Calculated properties

PBEsol predicts that Mn2Al5Ga (Pbam) (remark: not the ground state; without LO-TO splitting) has a top zone-centre optical mode of 382 cm⁻¹.
PET-OMat-S (machine-learned potential) predicts that RhSn2 (Fm-3m) (remark: without LO-TO splitting) has a top zone-centre optical mode of 148 cm⁻¹.
SevenNet-0 (machine-learned potential) predicts that V4Ir4Zn3Cu (I4mm) (remark: without LO-TO splitting) has a top zone-centre optical mode of 266 cm⁻¹.
PBEsol gives NbRu5Ge4 (P4/mmm) (remark: without LO-TO splitting) a top zone-centre optical mode of 274 cm⁻¹.
PET-OMAD-S (machine-learned potential) predicts that Au12InSn2 (I4/m) (remark: without LO-TO splitting) has a top zone-centre optical mode of 138 cm⁻¹.
SevenNet-l3i5 (machine-learned potential) gives NaRhBr6 (R-3) (remark: without LO-TO splitting) a top zone-centre optical mode of 190 cm⁻¹.
SevenNet-l3i5 (machine-learned potential) predicts that HfAu2 (I4/mmm) (at 3 GPa) (remark: without LO-TO splitting) has a top zone-centre optical mode of 137 cm⁻¹.
r2SCAN+D3(BJ) predicts that CH6F6N3As (R-3m) (at 3 GPa) (remark: without LO-TO splitting) has a top zone-centre optical mode of 3715 cm⁻¹.